Simulation summary

ordered Co2VSi1.5Ge0.5 (No. 38) was studied in GGA-PBEsol (remark: doubtful), where its density of states within about 0.4 eV of the Fermi level equals 0.882 states/eV per atom.
ScAuAl (No. 190) was studied in r²SCAN, where its density of states within about 0.4 eV of the Fermi level equals 0.425 states/eV per atom.